Computed values

HSE12s gives AlCZr₃ (Cmcm) a calculated band gap of 0.00 eV.
HSE12s predicts that Ag₂Co₂Cu (C2/m) has a calculated band gap of 0.00 eV.
HSE12 predicts that a (11-20) film of KScSe₂ (about 14 Å thick (on the ordered crystal's own axes), with Cs for the outermost K) has a calculated band gap of 2.73 eV.
DFT-PBEsol gives GeO₄Ti(001) surface (P2₁/c) (9.8 Å film) a calculated band gap of 1.99 eV.
HSEsol+SOC predicts that BiGaSb₂Se₆ (Cm) has a calculated band gap of 0.63 eV.
PBEsol+DMFT predicts that Cr6AlGe (Pm-3) has a calculated band gap of 0.00 eV.
HSE12 gives Nb₈Ta₃(001) surface (C2/m) (6.2 Å film) a calculated band gap of 0.00 eV.
DFT-HSE06 predicts that Co₃Fe(112̄0) surface (R3̄m) (7.4 Å film) has a calculated band gap of 0.00 eV.